Ni4CoMn2 (space group Imm2, #44) / HSE06 hybrid DFT / DOS within ~0.2 eV of EF: 0.303 states/eV per atom / spin polarisation near the Fermi level: -28.03 % / largest local spin magnetic moment μ_spin: 3.817 μ_B
In2PdY6 (space group P-62m, #189), +2.4% shear strain between [1-100] and [11-20] / DFT (PBEsol) / DOS within ~0.2 eV of EF: 1.479 states/eV per atom / E_strain: 1.176 meV/atom / stress in shear: 0.588 GPa
SnSe (space group P6_3/mmc, #194) / r2SCAN meta-GGA / DOS within ~0.2 eV of EF: 0.156 states/eV per atom / average vF: 5.837 10⁵ m/s
ZrFeMnGe2 (space group I-4m2, #119), at 3 GPa / DFT-LDA / DOS within ~0.2 eV of EF: 0.697 states/eV per atom / spin polarisation near the Fermi level: -33.73 % / largest local spin magnetic moment μ_spin: 2.126 μ_B
V2NdBaO5 (space group P4/mmm, #123) / PBEsol+SOC (remark: doubtful) / DOS within ~0.2 eV of EF: 1.094 states/eV per atom
ordered In0.8Al0.2Sb (space group R-3m, #166) / HSE06 hybrid DFT / DOS within ~0.2 eV of EF: 0.537 states/eV per atom
PbCu2Dy (space group Fm-3m, #225) / HSE06 hybrid DFT / DOS within ~0.2 eV of EF: 1.700 states/eV per atom / spin polarisation near the Fermi level: -86.71 % / largest local spin magnetic moment μ_spin: 4.943 μ_B
AlMnLa2O6 (space group P4/mmm, #123) / mTASK / DOS within ~0.2 eV of EF: 0.148 states/eV per atom / spin polarisation near the Fermi level: 100 % / largest local spin magnetic moment μ_spin: 3.879 μ_B
GaMnHfC (space group P-6m2, #187), spins ferromagnetic / vdW-DF-cx+SOC / DOS within ~0.2 eV of EF: 0.612 states/eV per atom / largest local spin magnetic moment μ_spin: 1.326 μ_B / maximum absolute local orbital moment: 0.008 μ_B
Al5Cu2NiIr2 (space group Cm, #8), +3% biaxial strain in the (010) plane, other dimensions held / DFT (PBEsol) / DOS within ~0.2 eV of EF: 0.412 states/eV per atom / E_strain: 24.12 meV/atom / avg. in-plane stress (+ = tension): 8.150 GPa
InCd3 (space group Pm-3m, #221) / r2SCAN-L / DOS within ~0.2 eV of EF: 0.357 states/eV per atom / average vF: 13.86 10⁵ m/s
AlIrZr (space group P-62m, #189) / r2SCAN+SOC / DOS within ~0.2 eV of EF: 0.538 states/eV per atom
MoTa7 (space group I4/mmm, #139), +1.5% biaxial strain in the (001) plane / r2SCAN meta-GGA / DOS within ~0.2 eV of EF: 1.144 states/eV per atom / avg. in-plane stress (+ = tension): 3.406 GPa
AgCu8 (space group P-31m) / TM (remark: doubtful: the k-mesh, or the interpolation on it, may be too coarse) / DOS within ~0.2 eV of EF: 0.270 states/eV per atom
AlAgU (space group P6_3/mmc, #194) / WC / DOS within ~0.2 eV of EF: 1.383 states/eV per atom / spin polarisation near the Fermi level: 44.48 % / largest local spin magnetic moment μ_spin: 2.183 μ_B
α-Ta2C (space group P-3m1, #164) / WC / DOS within ~0.2 eV of EF: 0.247 states/eV per atom
NbRh (space group P4/mmm) / WC / DOS within ~0.2 eV of EF: 0.810 states/eV per atom / average vF: 6.193 10⁵ m/s
CrB-type MoB, -0.8% uniaxial strain along [010] / MVS (remark: doubtful: the k-mesh, or the interpolation on it, may be too coarse) / DOS within ~0.2 eV of EF: 0.439 states/eV per atom / average vF: 5.852 10⁵ m/s
AlSrBr6 (space group Fm-3m, #225) / HSE06 hybrid DFT / DOS within ~0.2 eV of EF: 1.010 states/eV per atom
Mo2Hf2C3 (space group R-3m, #166) / DFT (PBEsol) / DOS within ~0.2 eV of EF: 0.472 states/eV per atom
LaCaSe2 (space group P4/mmm, #123), +0.75% biaxial strain in the (001) plane / r2SCAN+SOC / DOS within ~0.2 eV of EF: 0.356 states/eV per atom / average vF: 6.863 10⁵ m/s / E_strain: 1.552 meV/atom / avg. in-plane stress (+ = tension): 1.176 GPa
Pt5CuAl4 (space group P4/mmm), on the lattice of Ni5CuAl4 / LAK / DOS within ~0.2 eV of EF: 0.309 states/eV per atom
Ba2FeNbO6 (space group P4/mmm), started as Cm / DFT (PBEsol) / DOS within ~0.2 eV of EF: 0.262 states/eV per atom / spin polarisation near the Fermi level: -41.13 % / largest local spin magnetic moment μ_spin: 3.254 μ_B / energy difference ΔE with respect to the P4/mmm phase: 0.00 meV/atom
NbPtCu4 (space group F-43m) / SG4 / DOS within ~0.2 eV of EF: 0.594 states/eV per atom
Ti2Ca2As2OCl2 (space group I4/mmm, #139), -1.5% biaxial strain in the (001) plane / r2SCAN meta-GGA / DOS within ~0.2 eV of EF: 0.246 states/eV per atom / spin polarisation near the Fermi level: 39.20 % / largest local spin magnetic moment μ_spin: 0.542 μ_B
RuNiSrGe2 (space group I-4m2, #119), +1.6% biaxial strain in the (100) plane / r2SCAN-L / DOS within ~0.2 eV of EF: 0.358 states/eV per atom / E_strain: 3.828 meV/atom / avg. in-plane stress (+ = tension): 2.152 GPa
Ga2Co2Ir2FeHf (space group P-4m2, #115) / HSE06 hybrid DFT / DOS within ~0.2 eV of EF: 0.194 states/eV per atom / spin polarisation near the Fermi level: 99.56 % / largest local spin magnetic moment μ_spin: 3.353 μ_B
Sr3Pd (space group P6322) / r2SCAN+rVV10 (remark: doubtful: the average over energy may be far from the value at the Fermi level itself, and can even change the other way) / DOS within ~0.2 eV of EF: 0.570 states/eV per atom
YB6 (space group Pm-3m, #221), +2% biaxial strain in the (110) plane / DFT (PBEsol) / DOS within ~0.2 eV of EF: 0.124 states/eV per atom / E_strain: 7.019 meV/atom / avg. in-plane stress (+ = tension): 5.773 GPa
BiZnP (space group P3m1, #156) / rSCAN / DOS within ~0.2 eV of EF: 0.366 states/eV per atom / average vF: 8.251 10⁵ m/s
Ti2WSi2C5 (space group R3m, #160), at 7.5 GPa / r2SCAN meta-GGA / DOS within ~0.2 eV of EF: 0.319 states/eV per atom
Mg3La3Pt2Pd (space group P-62m), -0.5% biaxial strain in the (0001) plane / MS1 / DOS within ~0.2 eV of EF: 0.708 states/eV per atom / E_strain: 0.309 meV/atom / avg. in-plane stress (+ = tension): -0.403 GPa